First-principles data

DFT (r2SCAN) predicts that P solute at the Σ17 (530)[001] symmetrical tilt GB in bcc Mo (substituting for Mo 0.5 Å from the boundary plane, one solute atom per 0.87 nm²) (remark: this method missed its lab check) has a segregation energy from a substitutional site in bulk Mo (negative if bound) of -1.39 eV.